Task: estimate the r2SCAN result for an O atom (bonded to 2 Ga and 2 Zn; 3.91 Å from the defect) at an O vacancy with one H 3.1 Å away (charge -1; as H on metal; the missing O was bonded to 2 Ga and 1 Zn; the metals nearest to the vacant site are In at 1.8 Å, Zn at 2.1 Å, Ga at 2.7 Å, In at 3.0 Å and Ga at 3.1 Å) in amorphous phase of In-Ga-Zn-O with 1:1:2 cation stoichiometry (remark: not checked against measurements; a learned potential made the glass; it may ionize in a larger cell; metals trap two of the electrons, and in HSE06 such forms are almost never as stable as charge +1; without the cell's charged background, about 0.2 eV higher per unit of positive charge; with the core hole its sign may differ).
Answer: initial-state O 1s core-level shift (CLS) from the mean O binding energy in the defect-free film 1.28 eV and initial-state O 1s core-level binding energy shift relative to the same atom in the defect-free structure -0.08 eV

Task: estimate the ωB97M-V//ωB97X-D3(BJ) result for the reactant complex of the gas-phase protolysis ScCp2Cl + HCl → ScCpCl2 + CpH (singlet) (remark: not checked against measurements).
Answer: H(298 K) − ΣH(free reactants, 298 K) -39.1 kJ/mol

Task: estimate the optB88-vdW//rev-vdW-DF2 result for Mo(N(CH3)2)4 adsorbed on Mo(110) precovered with 9.1 CO per nm² (supercell area of 1.75 nm²) (remark: the same calculation in rev-vdW-DF2 missed its lab check on clean surfaces).
Answer: E_ads (negative if bound) -3.03 eV

Task: estimate the LAK on r²SCAN geometries result for an In atom (neighbours O at 2.06, 2.10, 2.16 and 2.21 Å; H at 1.80 Å; nearest metal Ga at 3.14 Å; 1.8 Å from the defect) at an O vacancy holding two H (charge 0; as two H on metals; the missing O was bonded to 3 In and 1 Ga; nearest metals In at 1.9 Å, In at 2.1 Å, Ga at 2.4 Å, In at 2.5 Å and In at 3.9 Å) in indium gallium oxide (amorphous, 1 In per 1 Ga) (remark: such values missed their lab check, which had only other elements; a learned potential made the glass).
Answer: QCC C_Q for In-115 -178 MHz and electric-field-gradient (EFG) asymmetry η 0.57

Q: What does r2SCAN give for an O atom (bonded to 2 Ga and 1 Zn; 3.93 Å from the defect) at interstitial H (charge -1; as a hydroxyl; nearest metals Zn at 2.5 Å, Zn at 2.5 Å, Ga at 2.6 Å, Ga at 2.6 Å and Ga at 2.9 Å) in amorphous phase of In-Ga-Zn-O with 1:2:1 cation stoichiometry (remark: such values missed their lab check; a learned potential made the glass; metals trap two of the electrons, and in HSE06 such forms are almost never as stable as charge +1; includes a lasting rearrangement of the glass)?
A: The C_Q(¹⁷O) is 5.72 MHz and the electric-field-gradient (EFG) asymmetry η is 0.53.

Q: What does PBEsol on r²SCAN+rVV10 geometries give for Y substituting for Hf at the 180° domain wall on (010) in ferroelectric orthorhombic (Pca2_1) HfO₂ (tetragonal pattern not reversed, polar layers in register, biaxially strained -2% across the polar axis, charge -1, defect at (0, 0, 0) of the non-polar parent's unit cell, 52 Å² of wall per defect, wall moves with O kept in its cation tetrahedron) (remark: not checked against measurements; uncorrected for its images' field, which can attract the wall)?
A: The ΔE_barrier for the DW to pass the defect, overall, easier direction is 0.422 eV and the ΔE_barrier for the DW to pass the defect, overall, harder direction is 0.642 eV.

Task: estimate the r2SCAN result for Pd on Ge's site in diamond-cubic Ge in Fd-3m (at the measured lattice, charge 0, atom: Ge with 1 Pd at 2.41 Å and 3 Ge at 2.45 to 2.48 Å, 2.4 Å from the defect) (remark: the ground state's spin is unsure).
Answer: Ge Bader charge q (ground state) 0.18 e and Δq_Bader(Ge) relative to the pristine bulk 0.18 e

Task: estimate the transition-state theory with Eckart tunneling on r²SCAN-D4//ωB97X-D3(BJ) result for the gas-phase oxidative addition Ir(C₂H₄)(acac) + CH₃CH₂I ⟶ Ir(C₂H₄)(C₂H₅)I(acac) (acac: acetylacetonate) (remark: the same calculation in ωB97M-V missed its lab check on rates; overstated, as the saddle lies below the reactants; may be far slower at low pressure; backside and radical paths weren't searched).
Answer: log10 rate constant (cm3 molecule-1 s-1, 100 °C, high-P limit) -9.7, log10 rate constant (cm3 molecule-1 s-1, 200 °C, high-P limit) -9.7, log10 rate constant (cm3 molecule-1 s-1, 300 °C, high-P limit) -10.4 and log10 rate constant (cm3 molecule-1 s-1, 400 °C, high-P limit) -11.1

Q: What does HSE06 give for the Rh_Hf defect in m-hafnium dioxide (charge +2, spin 3/2, about C1 symmetry, nucleus: Rh with 6 O at 1.85 to 2.13 Å, part of the defect and with the most spin) (remark: a lower, rearranged state exists)?
A: The integrated spin magnetization in the atom's Voronoi volume is 1.141 electrons, the spin-up minus spin-down s occupation in the atom's PAW sphere is 0.003 electrons, the integrated p spin density inside the atomic PAW sphere is -0.001 electrons, the atomic d spin population ρ_d (PAW sphere) is 1.132 electrons and the f-projected spin magnetization within the atom's PAW sphere is 0.001 electrons.

Task: estimate the RPBE//rev-vdW-DF2 result for Si₂Cl₆* dissociation into SiCl₂SiCl₃* and Cl* on Si-terminated Mo₃Si(110) with 5.9 preadsorbed Br atoms per nm² (supercell area of 1.35 nm²) (remark: DFT didn't follow the whole path; the reactant is unbound in this method, so this means little).
Answer: barrier height from the adsorbed reactant to the transition state 2.26 eV

Q: What does r²SCAN+rVV10 give for the reaction Hf(HCOO)2* + F* + HCOOH(g) → Hf(HCOO)3* + HF(g) at the added Hf atom (originally bonded to 6 F) on (100) HfF₄ with one additional HfF₄ unit (1.52 nm² supercell) (remark: not checked against measurements)?
A: The reaction energy of ligand uptake is -0.14 eV.

Q: What does r2SCAN give for the Cᵢ–Al_C center in diamond (carbon) (charge -2, Cs symmetry, local vibrational mode: the 5th highest of 5 found about its light atoms, mostly of atoms other than the defect's C) (remark: the defect has a further local mode, which wasn't calculated)?
A: The harmonic vibrational frequency shift on substituting ¹³C for the defect's ¹²C is -2.1 cm^-1.

Q: What does HSE06 give for an O vacancy with added H near the interface of amorphous Al2O3 on amorphous InGaZn4O7 (0.4 Å into the amorphous Al2O3 from interface 2) (remark: one site in one model; the defect moves or rebonds away from this site; a lower state of another sort isn't counted; an unsure charge correction; a lower structure may be missing; the passivant doesn't stay bonded at the defect; includes a wider rearrangement of the stack; not checked against measurements)?
A: The H binding energy with E_F at the valence band edge of a-InGaZn₄O₇ (free-atom reference, positive = bound) is 4.84 eV, the hydrogen binding energy (positive when bound, relative to the free atom) for a midgap Fermi level in amorphous InGaZn₄O₇ is 3.60 eV and the hydrogen binding energy (positive when bound, relative to the free atom) for E_F at the bottom of the conduction band of amorphous InGaZn₄O₇ is 2.36 eV.

Q: What does ωB97M-V//ωB97X-D3(BJ) give for gaseous Cu(acac)(C2Me2) (name: (acetylacetonato)(2-butyne)copper)?
A: The C 2p character of the orbital vacated on vertical ionization is 52 %, the O 2p character of the orbital vacated on vertical ionization is 35 %, the Cu 3d character of the orbital vacated on vertical ionization is 8 % and the r_rms (ionized orbital, vertical ionization) is 1.9 Å.

Q: What does r²SCAN+rVV10//rev-vdW-DF2 give for CH₃CH₂OH* → CH₂CH₂OH* + H* on EtCp-precovered Ir(111) (1.9 EtCp/nm²) (supercell area of 1.61 nm²) (remark: the same calculation in rev-vdW-DF2 missed its lab check on clean surfaces' barriers; any barrier to entering the layer is left out)?
A: The apparent activation energy relative to the gas-phase reactant is -0.03 eV.

Q: What does r2SCAN give for an O atom (bonded to 3 Ga; 3.42 Å from the defect) at interstitial H (charge -1; as a hydroxyl; nearest metals Ga at 2.3 Å, Ga at 2.5 Å, Ga at 2.6 Å, Ga at 2.7 Å and Ga at 2.9 Å) in indium gallium oxide (amorphous, 1 In per 5 Ga) (remark: not checked against measurements; a learned potential made the glass; metals trap two of the electrons, and in HSE06 such forms are almost never as stable as charge +1; includes a lasting rearrangement of the glass; without the cell's charged background, about 0.2 eV higher per unit of positive charge; with the core hole its sign may differ)?
A: The initial-state O 1s core-level shift (CLS) from the mean O binding energy in the defect-free film is -0.20 eV and the initial-state O 1s core-level binding energy shift relative to the same atom in the defect-free structure is -0.14 eV.

Q: What does r²SCAN with a full core hole give for the mean spectrum of 8 random O atoms in indium zinc oxide (amorphous, 1 In per 1 Zn) (quenched structure 5, no defects, broadening of 1 eV, energy axis shifted so the ZnO peak matches experiment) (remark: such values missed their lab check; a learned potential made the glass)?
A: The oxygen K-edge photoabsorption onset (defined by σ reaching 0.25 Mb) is 531.66 eV, the O K-edge absorption centroid position in the 528–548 eV window is 538.21 eV, the O K-edge XANES peak energy (peak 1 of 2) is 533.7 eV and the photon energy of O K-edge absorption peak 2 of 2 is 537.5 eV.

Task: estimate the r²SCAN+rVV10 result for the band of the Ta-O stretch of OH bonded to Ta (the lower in wavenumber of 2 such; one mode per cell) on Ta₂O₅ (amorphous, surface OH: 4.7 nm⁻²) (1.3 nm² surface cell) (remark: not checked against measurements; one small patch, and a learned potential made the glass; less sure, as it couples to atoms that were held).
Answer: surface-normal component of the infrared intensity per cell 30 km/mol

Q: What does r2SCAN give for platinum (Pt) in Fm3̄m, no. 225 ([111] tensile deformation with full transverse and shear relaxation) (remark: a lower, probably false magnetic state was set aside; past the first instability in r2SCAN)?
A: The lateral strain ε_lat parallel to [11̄0] at 5% axial extension is -1.7 %, the lateral strain ε_lat parallel to [11̄0] at 7.5% axial extension is -2.3 %, the lateral strain ε_lat parallel to [11̄0] at 10% axial extension is -2.8 %, the lateral strain ε_lat parallel to [11̄0] at 12.5% axial extension is -3.2 %, the lateral strain ε_lat parallel to [11̄0] at 15% axial extension is -3.6 % and the lateral strain ε_lat parallel to [11̄0] at 17.5% axial extension is -3.9 %.

Task: estimate the r²SCAN ΔSCF on r²SCAN+rVV10 geometries result for a C atom (in C2H5; bonded to 3 H and C, and to W of the surface; one of 2 alike) of the adsorbed product of the step ZnEt* → Zn* + Et* (earlier: ZnEt2 dissociates at its bond to Et) on adsorbate-free W(110) (θ = 0.88 nm⁻²) (remark: not checked against measurements; the product may have lower forms).
Answer: ΔBE (C 1s, adsorbate-free surface WF added) vs. C bonded to 3 H and C in DEZn gas -0.33 eV, initial-state part of the C 1s shift (relative to C bonded to 3 H and C in gaseous ZnEt2, after adding the adsorbate-free surface's work function) 2.56 eV and final-state (screening) part of the C 1s shift (relative to C bonded to 3 H and C in gaseous ZnEt2, after adding the adsorbate-free surface's work function) -2.89 eV

Task: estimate the ωB97M-V//ωB97X-D3(BJ) result for the gas-phase protolysis MoHCp(CO)3 + HI → MoHI(CO)3 + CpH (remark: this method missed its lab check on activation energies; the saddle lies below the separated products).
Answer: 298 K activation enthalpy for the singlet channel measured from the separated-reactant asymptote 133.6 kJ/mol

Task: estimate the rev-vdW-DF2 result for Al(acac)(CH3) adsorbed on Rh(100) (acac: acetylacetonate).
Answer: q_ads (Bader) 0.17 e, ΔΦ_ads at an area of 1.16 nm² per adsorbate -0.81 eV and harmonic ν_max of the adsorbate 3061 cm^-1

Q: What does RPBE//r²SCAN+rVV10 give for the etch step CHF3(g) → CHF2 (on 1 Al and 1 O) + F (on 1 Al) (CHF3 breaking its C-F bond) on bare α-Al₂O₃(11̄02) slab (cell area 1.22 nm²) (remark: not checked against measurements)?
A: The activation energy from the adsorbed state is 1.35 eV, the relative TS energy (separated reactants = 0) is 1.47 eV, the reverse barrier is 2.42 eV and the overall energy barrier (largest rise from any state to a later one) is 1.47 eV.

Task: estimate the r²SCAN+rVV10 result for a metal-ferroelectric-metal stack of (111)-oriented Pca2_1 Hf₀.₅Zr₀.₅O₂ and Ir(111) electrodes at zero bias (6 cation planes thick, ordered alloy, fcc Ir strained to fit the film, abrupt single-domain model, polarization counted from cubic fluorite, with 1/2 N added for each outermost cation at its top interface, polarized toward the top interface, at the interface that the polarization points toward) (remark: not checked against measurements).
Answer: max. height of film O above the film's terminating cation layer 0.92 Å

Q: What does r²SCAN on r²SCAN+rVV10 geometries give for the reaction Si-C + CH3OH → Si-OCH3 + H-C of one molecule with one Si-C bond in Si₃₂C₁₆O₄₈H₃₂ model of organosilicate glass (SiCOH) in which one bridge in four is CH₂ (scission of a representative 1.86 Å bond, with 2 O and 2 C around the attacked silicon and 2 H and 2 Si around the leaving carbon, whose other bonds lie 108°, 110° and 118° from it) (remark: the same calculation in r2SCAN+rVV10 missed its lab check on reaction energies; the glass is a bond-switching model)?
A: The ΔE_r with respect to the isolated gas molecule and the empty glass host (exothermic if < 0) is -0.09 eV.

Task: estimate the HSE06+rVV10 on r²SCAN+rVV10 geometries result for a lone lithium (Li) atom on free-standing pristine monolayer 1H-MoS₂, lattice stretched 6% in both in-plane directions (remark: not checked against measurements; assumes that the spin changes freely).
Answer: E_b for penetration through the sheet, from the landing site 2.67 eV

Task: estimate the ωB97M-V/SMD//B3LYP-D4 result for the cleavage of the Ge–Ge bond in the Ge cluster model Ge(OH)₃-GeH₃ by aqueous NH₂O⁻ (plus 3 explicit H2O, etchant conc. 1 M, proceeding associatively) (remark: this method missed its lab check).
Answer: Gibbs free energy of the product complex relative to the separated reactants at 25 °C -23.7 kJ/mol

Task: estimate the r²SCAN on HSE06 geometries result for the Y_Zr–F_O center in m-zirconium oxide (charge -1, spin 1/2, on the O site with 3 Zr at a mean 2.09 Å, about C1 symmetry, nucleus: Zr with 7 O at 2.05 to 2.29 Å, 5.71 Å from the atom with the most spin) (remark: hardly checked against measurements for such a metal; the orbital term is left out, and may be large; the isotropic part lacks core polarization; in a test radical the isotropic part was over 25% off the all-electron value).
Answer: ⁹¹Zr anisotropic hyperfine coupling constant b (A∥ = a + 2b) 0.51 MHz

Task: estimate the r²SCAN+rVV10//rev-vdW-DF2 result for the reaction chd* → cyclo[CH2CHCHCHCHCH]* + H* on Ru(0001) precovered with 11.8 H per nm² (1.02 nm² cell, chd: 1,3-cyclohexadiene) (remark: the same calculation in rev-vdW-DF2 missed its lab check on clean surfaces' barriers; any barrier to entering the layer is left out).
Answer: apparent activation energy relative to the gas-phase reactant -1.81 eV

Task: estimate the G0W0@ωB97X-D3(BJ)//ωB97X-D3(BJ) result for gaseous SiCl3(Me-amd) (name: trichloro(N,N'-dimethylacetamidinato)silane) (remark: not checked against measurements).
Answer: binding energy of the occupied level numbered 26 from the HOMO, degenerate sets counted once 27.7 eV and binding energy of the occupied level numbered 27 from the HOMO, degenerate sets counted once 30.9 eV

Task: estimate the r²SCAN+rVV10 result for the reaction O-Zr(NEtMe)3* + O3 → O-Zr(NEtMe)2(NMeCHMe-OOOH)* (oxidant's insertion; following O-H* + Zr(NEtMe)4 → O-Zr(NEtMe)3* + HNEtMe; the grafted Zr is bonded to one O and one OH of the surface) on α-cristobalite SiO2(101) with 4.9 single silanols per nm² (1.63 nm² cell).
Answer: d(C-O) of the new bond, product 1.59 Å and d(H-O) of the new bond, product 0.97 Å

Q: What does BEEF-vdW on rescaled rev-vdW-DF2 geometries give for Nb substituting for one Pd atom at a depth of 3.9 Å in Pd(100) (remark: the same calculation in rev-vdW-DF2 missed its lab check on pure metals)?
A: The E_f(Nb_Pd) with respect to solid Nb and Pd is -2.67 eV.